Computed values

free-standing (001) slab of monoclinic (P21/c) Hf0.5Zr0.5O2 with 6 cation layers, Hf and Zr in alternate planes, 2×1 cell, bare, doped with 1 Ta for Hf and 1 N for O per 53 Å² cell, dopants in the middle layers by r2SCAN on r2SCAN+rVV10 geometries (remark: not checked against measurements; its sign can depend on which middle layer the dopants took) → vacuum-level offset relative to its undoped value (high-E_vac face minus low-E_vac face, labelled prior to doping) 0.21 eV